Simulation summary

When the reaction Si-H* + LaCp3 → Si-La(C5H5)2* + CpH (ligand exchange on a hydrogen-ended surface) on H-saturated Si(100)-2×1 (two H per dimer, one on each Si) (1.18 nm² cell) is calculated with r2SCAN+rVV10, the length of the new La-Si bond in the product is 3.16 Å.